Simulation summary

Compound	Symmetry	System	Functional	Remark	Result
HfMoS4	-	sheet, +2.25% biaxial strain in its plane	PBE+SOC	-	WF 6.24 eV
Pb2SiC2	R3m, No. 160	-	revPBE	doubtful	DOS near EF (about ±0.2 eV) 0.307 states/eV per atom
BaGa2O4	Cc, No. 9	-	DFT-LDA	doubtful: it includes the strain energy of another functional's geometry	formation energy -2.41 eV atom⁻¹
AuMnP	P-62m, No. 189	-	GGA-PBEsol	-	DOS near EF (about ±0.2 eV) 0.757 states/eV per atom; spin polarization near EF -31.58 %; maximum site-projected spin moment 3.339 μ_B